Relaxed structures from a DFT study of interstitial O near the interface of amorphous HfO2 on amorphous In3GaZn2O8

They can include metastable forms and reference structures, such as a clean host or a free molecule. Learned potentials proposed many of the starting structures, and made any amorphous part.

A periodic cell (Ga10Hf40In30O161Zn20), relaxed in HSE06:
261
Lattice="11 0 0 0 11 0 0 0 26.6804" pbc="T T T"
O 4.337 5.785 0.334
In 1.715 9.246 0.273
O 5.04 0.039 0.541
O 3.473 8.29 0.726
Ga 0.825 4.082 0.76
O 10.505 5.4 0.925
In 9.634 1.831 0.959
Zn 5.058 1.897 1.118
O 0.403 7.79 1.126
O 7.027 5.314 1.429
Zn 6.897 7.4 1.424
O 7.424 9.677 1.472
O 8.85 7.361 1.567
In 9.603 9.405 1.796
In 1.894 0.951 1.938
O 0.594 2.596 1.916
O 0.69 10.222 1.901
O 1.935 5.071 1.974
In 4.847 9.526 1.964
In 3.655 6.534 2.114
Zn 7.208 0.426 2.293
O 3.551 2.164 2.44
In 8.891 5.282 2.357
Ga 0.728 6.466 2.409
O 9.227 0.42 2.484
O 6.441 2.298 2.517
Zn 5.934 4.145 2.452
O 9.168 3.222 2.775
O 5.375 7.635 2.761
O 3.104 10.417 2.923
Zn 3.019 3.828 3.284
O 2.111 7.369 3.271
O 4.6 5.048 3.45
O 5.762 10.719 3.547
O 10.485 5.987 3.662
In 1.515 9.262 3.691
Zn 4.201 0.852 3.847
O 10.239 9.111 3.885
Zn 7.762 2.453 3.975
In 10.997 3.364 4.005
O 7.884 5.645 4.242
O 0.646 1.294 4.308
In 9.925 0.131 4.523
In 5.754 6.598 4.668
In 9.219 7.403 4.675
O 1.841 4.004 4.767
O 7.994 0.695 4.947
O 7.263 8.116 4.872
In 6.616 9.956 5.322
O 3.45 1.331 5.501
O 9.793 3.693 5.639
O 7.057 3.115 5.684
O 3.813 6.92 5.666
O 1.825 9.314 5.736
Ga 8.082 4.673 5.855
In 2.59 5.276 6.227
In 1.509 1.124 6.25
O 4.719 9.724 6.31
O 6.311 5.538 6.36
O 10.632 0.028 6.525
Ga 3.331 8.484 6.501
O 9.89 7.927 6.552
Ga 4.237 0.418 6.905
Zn 5.499 3.616 6.873
In 7.607 1.44 6.956
Zn 0.306 9.171 6.98
O 7.415 10.376 7.205
O 5.548 1.586 7.39
O 8.807 5.321 7.449
O 3.829 4.279 7.497
O 1.006 5.523 7.486
In 10.566 3.978 7.658
O 2.719 0.292 7.907
O 0.839 2.254 7.913
Ga 9.143 7.051 7.943
O 9.069 2.316 8.064
Zn 6.375 6.069 8.183
O 2.805 8.12 8.228
In 10.289 0.578 8.558
O 7.539 7.568 8.748
O 6.335 4.094 8.802
O 0.466 9.771 8.864
Zn 1.47 6.735 8.978
In 7.015 9.662 9.085
Zn 2.139 1.931 9.34
O 10.389 7.027 9.3
Zn 5.413 1.319 9.4
In 4.318 4.481 9.544
In 2.609 9.78 9.522
O 5.003 10.392 9.574
O 7.281 1.263 9.709
In 8.013 3.366 9.743
O 9.024 10.044 9.726
O 10.016 4.248 9.775
O 3.989 2.467 9.871
O 5.298 6.43 9.852
O 2.678 5.675 10.223
Ga 10.491 8.806 10.265
O 10.411 1.198 10.507
O 2.332 0.453 10.732
O 1.321 8.032 10.684
Ga 9.786 5.919 10.787
In 7.03 7.087 11.021
In 8.498 0.57 11.229
O 1.649 2.974 11.168
O 8.005 5.275 11.179
In 3.81 7.174 11.151
O 6.649 9.108 11.17
O 9.164 7.682 11.368
In 10.604 3.039 11.531
O 3.562 9.142 11.528
Ga 5.147 10.136 11.548
Zn 0.761 0.392 11.807
O 8.512 2.699 11.756
In 3.584 1.942 11.902
O 4.064 4.094 12.073
In 2.035 4.804 12.061
O 10.871 5.218 12.146
O 10.828 9.695 12.062
O 5.443 0.892 12.216
O 5.447 6.759 12.573
In 1.356 8.329 12.751
Zn 8.027 4.191 12.905
O 10.862 1.534 13.129
O 2.643 6.596 13.118
O 8.136 10.761 13.067
In 9.201 8.835 13.16
Ga 4.987 5.097 13.271
O 2.683 1.09 13.568
O 5.185 9.867 13.672
O 6.384 4.077 13.827
O 10.74 7.463 13.811
O 1.265 3.997 13.925
Zn 5.893 8.077 14.005
O 7.764 7.802 14.142
Hf 6.319 0.442 14.223
O 9.209 4.532 14.406
Hf 10.953 5.58 14.351
Zn 3.336 10.402 14.369
Zn 9.627 0.821 14.488
Hf 1.216 2.13 14.627
O 2.267 8.747 14.609
O 4.296 5.286 14.992
O 5.193 1.926 15.13
O 0.924 0.006 15.228
Hf 3.128 6.994 15.314
O 10.727 10.193 15.278
O 7.997 0.574 15.395
O 10.448 2.36 15.627
Zn 8.263 6.733 15.607
O 4.889 7.956 15.685
Hf 5.788 3.908 15.805
O 1.471 5.916 15.79
O 2.446 2.353 16.229
O 9.989 5.934 16.225
O 5.849 10.749 16.197
O 3.143 10.652 16.345
O 7.461 2.86 16.445
Hf 9.277 3.825 16.428
O 6.895 5.486 16.393
Hf 1.325 9.634 16.703
Hf 4.31 1.173 16.86
O 7.619 7.943 17.101
O 2.412 7.845 17.216
Hf 5.784 8.934 17.22
Hf 7.761 0.941 17.331
O 4.595 3.42 17.366
O 10.75 8.237 17.466
O 0.154 4.104 17.568
Hf 0.619 6.379 17.622
O 9.418 10.701 17.719
Hf 2.049 3.312 17.908
O 9.262 2.113 18.218
O 8.656 4.685 18.191
O 5.925 1.279 18.331
Hf 7.08 6.019 18.358
Hf 9.01 8.816 18.39
O 5.287 7.392 18.458
O 1.242 10.65 18.458
O 4.486 9.901 18.569
O 7.185 10.024 18.552
O 3.356 1.866 18.684
O 2.17 5.191 18.705
O 0.906 2.142 19.125
Hf 10.477 0.581 19.23
O 5.992 4.793 19.333
Hf 10.059 3.696 19.426
Hf 5.227 2.994 19.457
O 10.695 5.881 19.51
O 8.334 7.187 19.526
Hf 3.652 8.165 19.47
O 1.544 7.746 19.798
O 10 9.498 20.037
Hf 2.482 0.689 20.107
Hf 5.885 10.711 20.05
O 6.816 2.425 20.518
Hf 1.539 5.795 20.637
O 4.499 1.048 20.742
O 9.823 1.965 20.694
O 8.708 4.505 20.72
O 3.644 6.539 20.672
O 2.712 9.748 20.785
O 5.055 9.026 20.938
O 0.623 0.205 21.005
O 0.483 4.004 21.039
Hf 9.306 6.341 21.149
O 4.299 3.694 21.165
Hf 0.703 9.089 21.209
O 7.3 10.633 21.413
O 2.291 1.936 21.73
O 0.11 6.988 21.887
Hf 7.486 3.486 21.992
Hf 0.304 2.164 22.081
O 8.053 7.608 22.115
Hf 4.395 5.495 22.256
O 6.413 5.21 22.399
O 2.255 5.641 22.543
Hf 3.892 9.158 22.637
Hf 4.147 2.156 22.666
Hf 8.216 9.521 22.676
O 1.959 8.572 22.846
O 10.232 9.403 22.818
O 4.205 0.053 23.142
O 8.863 5.359 23.075
O 6.191 2.365 23.263
O 8.894 2.618 23.274
O 4.786 7.383 23.291
O 0.593 0.689 23.727
O 4.032 4.051 23.653
O 0.419 3.26 23.822
Hf 7.273 6.585 23.81
Hf 1.348 6.868 23.828
O 7.288 8.645 24.274
O 8.618 10.914 24.257
O 3.203 1.837 24.577
Hf 9.714 4.223 24.557
Hf 7.537 1.704 24.673
Hf 10.517 10.257 24.7
O 10.936 5.916 24.917
O 3.749 9.22 24.866
O 6.138 0.2 24.951
O 5.76 5.813 25.009
O 2.81 6.315 25.053
Hf 4.128 0.137 25.285
Hf 1.164 1.914 25.263
O 0.59 8.513 25.254
O 8.03 3.512 25.478
O 8.426 6.244 25.483
Hf 3.842 4.348 25.618
Hf 4.493 7.401 25.598
Hf 7.302 9.902 26.079
O 10.847 0.586 26.2
O 10.587 3.135 26.213
O 9.302 9.159 26.224
O 2.155 3.523 26.287
Zn 6.755 4.686 26.311
O 5.26 3.199 26.413
Hf 10.031 7.119 26.37
O 2.374 0.301 26.516
O 7.953 0.974 26.632
O 6.044 8.316 26.561

A periodic cell (Ga10Hf40In30O161Zn20), relaxed in HSE06:
261
Lattice="11 0 0 0 11 0 0 0 26.6804" pbc="T T T"
O 4.338 5.784 0.331
In 1.714 9.245 0.27
O 5.034 0.039 0.535
O 3.475 8.292 0.721
Ga 0.831 4.082 0.753
O 10.507 5.4 0.923
In 9.638 1.831 0.955
Zn 5.057 1.898 1.109
O 0.401 7.793 1.123
O 7.028 5.316 1.429
Zn 6.899 7.403 1.421
O 7.422 9.676 1.467
O 8.852 7.363 1.568
In 9.604 9.405 1.793
In 1.898 0.952 1.931
O 0.596 2.596 1.911
O 0.692 10.224 1.898
O 1.937 5.072 1.97
In 4.848 9.53 1.961
In 3.657 6.535 2.11
Zn 7.209 0.429 2.28
O 3.553 2.167 2.435
Zn 5.931 4.147 2.447
In 8.892 5.285 2.357
Ga 0.728 6.466 2.403
O 9.227 0.42 2.48
O 6.441 2.301 2.51
O 9.17 3.224 2.774
O 5.376 7.638 2.758
O 3.106 10.419 2.922
Zn 3.02 3.83 3.282
O 2.111 7.371 3.265
O 4.601 5.051 3.45
O 5.765 10.725 3.542
O 10.488 5.99 3.66
In 1.517 9.263 3.689
Zn 4.203 0.856 3.843
O 10.242 9.115 3.884
Zn 7.76 2.457 3.969
In 10.997 3.371 4.003
O 7.888 5.653 4.242
O 0.644 1.302 4.307
In 9.927 0.135 4.52
In 5.757 6.605 4.666
In 9.222 7.408 4.675
O 1.841 4.01 4.766
O 7.997 0.704 4.946
O 7.266 8.124 4.871
In 6.619 9.965 5.318
O 3.452 1.335 5.498
O 9.797 3.704 5.641
O 7.06 3.125 5.68
O 3.815 6.928 5.664
O 1.826 9.318 5.734
Ga 8.085 4.682 5.855
In 1.511 1.131 6.246
In 2.589 5.286 6.224
O 4.723 9.732 6.311
O 6.314 5.549 6.36
O 10.635 0.032 6.525
Ga 3.335 8.492 6.5
O 9.895 7.93 6.554
Ga 4.24 0.425 6.905
Zn 5.501 3.627 6.866
In 7.611 1.454 6.952
Zn 0.309 9.176 6.982
O 7.419 10.389 7.2
O 5.55 1.597 7.385
O 3.83 4.287 7.492
O 8.808 5.328 7.453
O 1.009 5.535 7.488
In 10.57 3.987 7.657
O 2.719 0.298 7.904
O 0.841 2.262 7.909
Ga 9.15 7.056 7.948
O 9.073 2.324 8.066
Zn 6.381 6.08 8.185
O 2.808 8.128 8.228
In 10.293 0.583 8.557
O 7.546 7.58 8.75
O 6.336 4.104 8.797
O 0.467 9.772 8.869
Zn 1.472 6.746 8.982
In 7.018 9.675 9.077
Zn 2.147 1.936 9.327
O 10.39 7.04 9.311
Zn 5.413 1.34 9.396
In 4.321 4.491 9.537
In 2.606 9.786 9.521
O 5.003 10.411 9.562
O 7.279 1.286 9.714
In 8.017 3.385 9.739
O 9.025 10.057 9.725
O 10.025 4.266 9.774
O 3.986 2.48 9.871
O 5.305 6.439 9.856
O 2.685 5.686 10.222
Ga 10.491 8.815 10.28
O 10.418 1.204 10.507
O 2.331 0.463 10.725
O 1.329 8.035 10.699
Ga 9.794 5.939 10.803
In 7.048 7.112 11.022
In 8.503 0.587 11.223
O 1.655 2.979 11.17
O 8.011 5.295 11.163
In 3.82 7.186 11.153
O 6.644 9.124 11.154
O 9.179 7.702 11.399
In 10.609 3.051 11.511
O 3.568 9.155 11.529
Ga 5.147 10.154 11.527
Zn 0.768 0.402 11.819
O 8.52 2.722 11.758
In 3.559 1.942 11.905
O 4.054 4.088 12.083
In 2.038 4.819 12.054
O 10.842 9.706 12.061
O 5.409 0.902 12.224
O 10.873 5.212 12.159
O 5.465 6.757 12.572
In 1.37 8.341 12.771
Zn 8.025 4.227 12.89
O 10.851 1.557 13.128
O 2.667 6.601 13.123
O 8.113 10.79 13.052
In 9.245 8.886 13.211
Ga 4.988 5.097 13.265
O 2.596 1.032 13.554
O 5.208 9.87 13.661
O 6.375 4.052 13.802
O 10.768 7.446 13.819
O 1.304 4.003 13.919
Zn 5.907 8.08 13.992
O 7.779 7.861 14.149
Hf 6.345 0.434 14.213
Zn 3.387 10.4 14.337
O 9.125 4.697 14.409
Hf 10.961 5.572 14.371
Zn 9.622 1.004 14.528
Hf 1.212 2.151 14.624
O 2.333 8.757 14.608
O 4.324 5.29 15
O 5.182 1.915 15.11
O 10.934 9.85 15.106
Hf 3.15 6.99 15.321
O 8.05 0.521 15.402
O 10.435 2.602 15.55
O 0.385 0.177 15.551
Zn 8.278 6.726 15.559
O 4.915 7.952 15.677
Hf 5.798 3.884 15.781
O 1.487 5.925 15.811
O 2.423 2.372 16.225
O 5.843 10.748 16.177
O 10.006 5.96 16.261
O 3.055 10.716 16.278
O 7.462 2.822 16.414
Hf 9.205 3.923 16.445
O 6.976 5.426 16.383
Hf 1.325 9.627 16.681
Hf 4.309 1.174 16.853
O 7.624 7.914 17.096
O 2.461 7.852 17.247
Hf 5.803 8.929 17.211
Hf 7.778 0.925 17.335
O 4.619 3.384 17.341
O 10.782 8.234 17.492
O 0.134 4.116 17.602
Hf 0.634 6.376 17.652
O 9.435 10.67 17.702
Hf 2.019 3.307 17.916
O 9.262 2.085 18.216
O 8.635 4.672 18.245
O 5.93 1.266 18.323
Hf 7.068 6.026 18.352
O 5.291 7.388 18.44
Hf 9.021 8.794 18.378
O 4.475 9.903 18.525
O 7.193 10.016 18.535
O 1.252 10.628 18.477
O 3.35 1.864 18.672
O 2.18 5.178 18.715
O 0.898 2.122 19.12
Hf 10.482 0.553 19.224
O 5.967 4.795 19.31
Hf 5.226 2.986 19.445
Hf 10.057 3.672 19.439
Hf 3.624 8.154 19.422
O 10.689 5.87 19.527
O 8.326 7.174 19.525
O 1.524 7.721 19.781
O 9.99 9.483 20.036
Hf 5.884 10.698 20.037
Hf 2.483 0.666 20.088
O 6.816 2.436 20.508
Hf 1.535 5.78 20.646
O 4.502 1.038 20.726
O 9.829 1.938 20.695
O 3.635 6.55 20.665
O 8.727 4.485 20.752
O 2.713 9.721 20.762
O 5.056 9.024 20.907
O 0.629 0.185 21.005
O 0.497 3.981 21.033
O 4.297 3.687 21.155
Hf 9.301 6.334 21.152
Hf 0.701 9.074 21.201
O 7.301 10.634 21.397
O 2.295 1.917 21.717
O 0.108 6.978 21.894
Hf 7.474 3.483 21.996
Hf 0.313 2.142 22.076
O 8.048 7.609 22.11
Hf 4.394 5.491 22.241
O 6.412 5.212 22.39
O 2.258 5.637 22.545
Hf 3.897 9.145 22.611
Hf 4.145 2.147 22.655
Hf 8.217 9.524 22.665
O 1.961 8.565 22.834
O 10.231 9.4 22.813
O 4.209 0.039 23.126
O 8.857 5.368 23.088
O 6.187 2.356 23.261
O 8.886 2.617 23.276
O 4.795 7.378 23.278
O 4.034 4.046 23.642
O 0.597 0.68 23.724
O 0.418 3.248 23.814
Hf 7.267 6.59 23.807
Hf 1.346 6.869 23.828
O 7.288 8.651 24.266
O 8.618 10.915 24.251
Hf 9.717 4.214 24.55
O 3.203 1.825 24.562
Hf 7.534 1.704 24.675
Hf 10.515 10.253 24.695
O 6.137 0.197 24.948
O 10.933 5.912 24.915
O 3.747 9.211 24.854
O 5.755 5.808 25.003
O 2.811 6.313 25.049
O 0.591 8.51 25.248
Hf 4.128 0.126 25.272
Hf 1.167 1.909 25.259
O 8.034 3.512 25.481
O 8.414 6.259 25.49
Hf 3.849 4.348 25.608
Hf 4.491 7.401 25.595
Hf 7.303 9.898 26.073
O 10.846 0.584 26.194
O 10.592 3.134 26.209
O 9.303 9.159 26.22
O 2.16 3.52 26.279
Zn 6.761 4.693 26.308
O 5.266 3.197 26.404
Hf 10.028 7.116 26.367
O 2.374 0.298 26.508
O 7.953 0.972 26.631
O 6.046 8.312 26.552

A periodic cell (Ga10Hf40In30O161Zn20, charge -1, net moment 1 μB), relaxed in HSE06:
261
Lattice="11 0 0 0 11 0 0 0 26.6804" pbc="T T T"
O 4.332 5.787 0.332
In 1.709 9.246 0.261
O 5.033 0.036 0.524
Ga 0.832 4.081 0.749
O 3.467 8.294 0.723
O 10.51 5.404 0.927
In 9.64 1.828 0.952
Zn 5.071 1.892 1.1
O 0.39 7.802 1.123
O 7.032 5.312 1.433
Zn 6.897 7.398 1.418
O 7.42 9.682 1.471
O 8.848 7.363 1.577
In 9.605 9.403 1.795
In 1.912 0.951 1.916
O 0.604 2.592 1.91
O 0.697 10.229 1.896
O 1.937 5.07 1.968
In 4.855 9.527 1.953
In 3.659 6.535 2.112
Zn 7.217 0.426 2.304
O 3.564 2.164 2.435
Zn 5.932 4.14 2.444
In 8.896 5.284 2.364
Ga 0.726 6.467 2.397
O 9.236 0.419 2.482
O 6.449 2.297 2.513
O 9.18 3.222 2.776
O 5.377 7.636 2.762
O 3.111 10.42 2.917
Zn 3.023 3.829 3.279
O 2.109 7.372 3.257
O 4.606 5.047 3.448
O 5.765 10.718 3.547
O 10.491 5.991 3.662
In 1.521 9.266 3.685
Zn 4.201 0.85 3.852
O 10.245 9.11 3.886
Zn 7.771 2.46 3.975
In 0.008 3.359 4.013
O 0.649 1.292 4.323
O 7.894 5.64 4.251
In 9.934 0.126 4.533
In 5.763 6.592 4.675
In 9.23 7.401 4.689
O 1.853 4.009 4.766
O 8.001 0.695 4.94
O 7.273 8.115 4.866
In 6.621 9.953 5.322
O 3.459 1.319 5.512
O 9.802 3.681 5.647
O 7.069 3.112 5.689
O 3.817 6.913 5.664
O 1.831 9.311 5.73
Ga 8.093 4.67 5.866
In 2.604 5.262 6.247
In 1.516 1.099 6.265
O 4.728 9.717 6.309
O 6.327 5.54 6.373
O 10.636 0.008 6.541
Ga 3.337 8.479 6.5
O 9.911 7.905 6.569
Ga 4.251 0.409 6.923
Zn 5.517 3.608 6.895
In 7.629 1.434 6.955
Zn 0.323 9.155 6.997
O 7.436 10.368 7.198
O 5.57 1.575 7.391
O 3.852 4.28 7.518
O 8.823 5.308 7.458
O 1.01 5.51 7.491
In 10.573 3.958 7.678
O 2.725 0.271 7.909
O 0.846 2.235 7.92
Ga 9.171 7.031 7.97
O 9.086 2.286 8.082
Zn 6.403 6.055 8.207
O 2.802 8.119 8.222
In 10.3 0.545 8.592
O 6.36 4.068 8.808
O 7.566 7.561 8.757
O 0.48 9.738 8.884
Zn 1.474 6.732 8.984
In 7.037 9.656 9.082
O 10.399 6.99 9.34
Zn 5.446 1.32 9.412
Zn 2.146 1.929 9.352
In 2.618 9.77 9.538
O 5.023 10.397 9.548
In 4.354 4.47 9.579
O 7.311 1.228 9.738
O 9.047 10.008 9.742
In 8.027 3.338 9.779
O 10.029 4.213 9.789
O 4.009 2.451 9.867
O 5.331 6.424 9.865
O 2.705 5.691 10.198
Ga 10.508 8.773 10.312
O 10.43 1.138 10.554
O 2.335 0.448 10.734
O 1.337 7.993 10.714
Ga 9.792 5.871 10.841
O 1.666 2.971 11.126
In 7.071 7.097 11.056
O 6.66 9.116 11.15
O 8 5.252 11.167
In 3.845 7.185 11.159
In 8.515 0.52 11.273
O 9.204 7.641 11.433
In 10.622 2.979 11.547
O 3.594 9.157 11.504
Ga 5.168 10.153 11.53
O 8.519 2.68 11.794
Zn 0.807 0.352 11.88
In 3.575 1.952 11.906
O 4.087 4.117 12.02
In 2.041 4.832 12.003
O 10.866 9.648 12.097
O 5.452 0.909 12.213
O 10.845 5.081 12.196
O 5.49 6.76 12.573
In 1.333 8.225 12.805
Zn 7.995 4.19 12.922
O 2.749 6.629 13.101
O 8.158 10.703 13.097
O 10.869 1.512 13.197
Ga 4.951 5.119 13.274
In 9.321 8.74 13.305
O 2.635 1.032 13.539
O 5.209 9.89 13.654
O 1.522 4.008 13.84
O 6.314 4.031 13.799
O 10.807 7.221 13.83
Zn 5.885 8.092 13.996
Hf 6.38 0.458 14.206
O 7.74 7.84 14.159
Zn 3.389 10.379 14.331
Zn 9.786 0.465 14.508
O 8.942 4.85 14.465
Hf 10.972 5.305 14.453
Hf 1.251 2.17 14.645
O 2.207 8.783 14.672
O 4.319 5.333 15.02
O 5.189 1.91 15.127
O 10.545 9.626 15.056
O 8.098 0.718 15.351
O 10.674 3.242 15.395
Hf 3.113 7.007 15.381
Zn 8.274 6.638 15.497
O 0.48 0.499 15.706
O 4.871 7.999 15.671
Hf 5.772 3.9 15.787
O 1.503 5.854 15.867
O 2.495 2.417 16.234
O 5.924 10.755 16.164
O 10.005 5.949 16.337
O 3.046 10.715 16.257
O 6.935 5.433 16.433
O 7.42 2.87 16.473
Hf 9.161 3.976 16.513
Hf 1.152 9.769 16.527
Hf 4.285 1.173 16.847
O 7.611 7.91 17.086
Hf 5.809 8.939 17.202
Hf 7.764 0.953 17.29
O 2.485 7.797 17.299
O 4.627 3.423 17.372
O 10.788 8.273 17.462
O 0.131 4.142 17.718
Hf 0.639 6.409 17.669
O 9.414 10.681 17.67
Hf 2.011 3.334 17.921
O 9.314 2.121 18.119
O 5.921 1.274 18.311
O 8.601 4.691 18.317
Hf 9.01 8.793 18.345
Hf 7.028 6.053 18.376
O 5.272 7.4 18.431
O 1.23 10.638 18.436
O 4.464 9.918 18.505
O 7.19 10.015 18.537
O 3.351 1.877 18.665
O 2.196 5.181 18.763
O 0.921 2.114 19.137
Hf 10.489 0.555 19.179
Hf 3.548 8.159 19.326
Hf 5.218 2.999 19.43
O 5.95 4.826 19.379
Hf 10.047 3.684 19.462
O 8.313 7.199 19.529
O 10.67 5.89 19.563
O 1.465 7.717 19.766
O 9.981 9.494 20.009
Hf 5.885 10.709 20.026
Hf 2.474 0.667 20.057
O 6.816 2.444 20.493
O 4.495 1.052 20.716
O 9.817 1.928 20.663
Hf 1.515 5.787 20.653
O 3.603 6.616 20.671
O 2.696 9.707 20.716
O 8.737 4.494 20.807
O 5.066 9.061 20.902
O 0.622 0.183 20.985
O 0.491 3.975 21.047
O 4.277 3.692 21.149
Hf 9.284 6.356 21.154
Hf 0.681 9.08 21.18
O 7.3 10.671 21.399
O 2.285 1.905 21.709
O 0.087 6.989 21.92
Hf 0.304 2.129 22.05
Hf 7.441 3.491 21.988
O 8.019 7.629 22.112
Hf 4.38 5.503 22.206
O 6.396 5.225 22.395
O 2.252 5.646 22.549
Hf 4.129 2.148 22.637
Hf 3.895 9.137 22.566
Hf 8.193 9.543 22.661
O 1.95 8.574 22.816
O 10.208 9.416 22.803
O 4.195 0.031 23.112
O 8.844 5.405 23.119
O 6.169 2.359 23.261
O 8.864 2.629 23.263
O 4.793 7.381 23.276
O 4.029 4.06 23.63
O 0.589 0.678 23.716
O 0.404 3.238 23.801
Hf 7.247 6.608 23.808
Hf 1.336 6.885 23.821
O 7.269 8.671 24.273
O 8.607 10.93 24.253
O 3.194 1.826 24.549
Hf 9.715 4.213 24.531
Hf 7.522 1.716 24.67
Hf 10.502 10.258 24.685
O 6.128 0.207 24.943
O 10.921 5.918 24.914
O 3.732 9.21 24.85
O 5.743 5.813 25.01
O 2.8 6.324 25.053
Hf 1.162 1.914 25.245
O 0.579 8.517 25.242
Hf 4.119 0.123 25.251
O 8.036 3.522 25.477
O 8.383 6.295 25.514
Hf 3.852 4.357 25.595
Hf 4.478 7.408 25.59
Hf 7.292 9.91 26.077
O 10.843 0.59 26.187
O 10.592 3.14 26.207
O 9.295 9.168 26.223
O 2.16 3.525 26.267
Zn 6.766 4.707 26.305
O 5.266 3.203 26.4
Hf 10.015 7.119 26.364
O 2.372 0.301 26.499
O 7.947 0.982 26.629
O 6.033 8.322 26.564
